First-principles data

Q: What does r2SCAN give for melilite-type Sr₂MgGe₂O₇?
A: The shear elastic modulus is 39.1 GPa, the elastic modulus is 101 GPa, the Poisson ratio is 0.30, the density is 4.27 g/cm3, the bulk modulus is 83.8 GPa and the universal elastic anisotropy index is 0.15.

Q: What does r2SCAN give for tetragonal HfRh₇As₂ (space group I4/mmm, no. 139)?
A: The shear elastic modulus is 88.2 GPa, the elastic modulus is 233 GPa, the Poisson ratio is 0.32, the density is 11.4 g/cm3, the bulk modulus is 220 GPa and the universal elastic anisotropy index is 0.25.

Q: What does r2SCAN give for monoclinic PbTi(PO₄)₂ (space group C2/c, no. 15)?
A: The shear elastic modulus is 42.6 GPa, the elastic modulus is 104 GPa, the Poisson ratio is 0.22, the density is 4.61 g/cm3, the bulk modulus is 57.2 GPa and the universal elastic anisotropy index is 0.70.

Q: What does r2SCAN give for triclinic Cu₃Nb₂O₈ (space group P1̄, no. 2)?
A: The shear elastic modulus is 53.9 GPa, the elastic modulus is 140 GPa, the Poisson ratio is 0.30, the density is 5.59 g/cm3, the bulk modulus is 97.5 GPa and the universal elastic anisotropy index is 1.7.

Q: What does r2SCAN give for triclinic Tl₃B₃S₁₀ (space group P1̄, no. 2)?
A: The shear elastic modulus is 10.4 GPa, the elastic modulus is 26.8 GPa, the Poisson ratio is 0.29, the density is 4.45 g/cm3, the bulk modulus is 19.1 GPa and the universal elastic anisotropy index is 3.1.

Q: What does r2SCAN+U give for orthorhombic MgVBO₄ (space group Cmcm, no. 63)?
A: The shear elastic modulus is 86.8 GPa, the elastic modulus is 229 GPa, the Poisson ratio is 0.32, the density is 3.98 g/cm3, the bulk modulus is 208 GPa and the universal elastic anisotropy index is 1.9.

Task: estimate the r2SCAN result for TiMo3Ga2C2 (space group P3m1).
Answer: shear elastic modulus 112 GPa, elastic modulus 282 GPa, Poisson ratio 0.26, density 7.83 g/cm3, bulk modulus 193 GPa and universal elastic anisotropy index 0.36

Q: What does r2SCAN give for hexagonal Hf₆CoP₂ (space group P6̄2m, no. 189)?
A: The shear elastic modulus is 91.7 GPa, the elastic modulus is 229 GPa, the Poisson ratio is 0.25, the density is 12.3 g/cm3, the bulk modulus is 152 GPa and the universal elastic anisotropy index is 0.13.

Task: estimate the r2SCAN result for orthorhombic NbFeP (space group Pnma, no. 62).
Answer: shear elastic modulus 150 GPa, elastic modulus 379 GPa, Poisson ratio 0.26, density 7.91 g/cm3, bulk modulus 265 GPa and universal elastic anisotropy index 0.10

Q: What does r2SCAN give for rhombohedral Ca₄ScNb₃N₈ (space group R3̄m, no. 166)?
A: The shear elastic modulus is 145 GPa, the elastic modulus is 349 GPa, the Poisson ratio is 0.20, the density is 5.05 g/cm3, the bulk modulus is 193 GPa and the universal elastic anisotropy index is 0.04.

Q: What does r2SCAN give for ScNiZn5 (space group P4/mmm)?
A: The shear elastic modulus is 45.3 GPa, the elastic modulus is 117 GPa, the Poisson ratio is 0.29, the density is 6.59 g/cm3, the bulk modulus is 94.4 GPa and the universal elastic anisotropy index is 0.76.

Q: What does r2SCAN give for monoclinic Y₂Au₃Ga₂ (space group C2/m, no. 12)?
A: The shear elastic modulus is 40.1 GPa, the elastic modulus is 107 GPa, the Poisson ratio is 0.33, the density is 10.8 g/cm3, the bulk modulus is 100 GPa and the universal elastic anisotropy index is 1.3.

Q: What does r2SCAN give for rhombohedral Ag₃Bi₃ZrS₈ (space group R3̄m, no. 166)?
A: The shear elastic modulus is 19.0 GPa, the elastic modulus is 51.4 GPa, the Poisson ratio is 0.35, the density is 6.18 g/cm3, the bulk modulus is 56.9 GPa and the universal elastic anisotropy index is 1.8.

Q: What does r2SCAN give for orthorhombic Ho₂ZrS₅ (space group Pnma, no. 62)?
A: The shear elastic modulus is 49.4 GPa, the elastic modulus is 126 GPa, the Poisson ratio is 0.27, the density is 5.99 g/cm3, the bulk modulus is 92.2 GPa and the universal elastic anisotropy index is 0.10.

Q: What does r2SCAN give for rhombohedral Sc₂MgPd₄Zn (space group R3̄m, no. 166)?
A: The shear elastic modulus is 26.5 GPa, the elastic modulus is 74.1 GPa, the Poisson ratio is 0.40, the density is 7.71 g/cm3, the bulk modulus is 122 GPa and the universal elastic anisotropy index is 3.0.

Q: What does r2SCAN give for orthorhombic MgMn₃Rh₄ (space group Pmmm, no. 47)?
A: The shear elastic modulus is 82.8 GPa, the elastic modulus is 212 GPa, the Poisson ratio is 0.28, the density is 8.87 g/cm3, the bulk modulus is 163 GPa and the universal elastic anisotropy index is 0.26.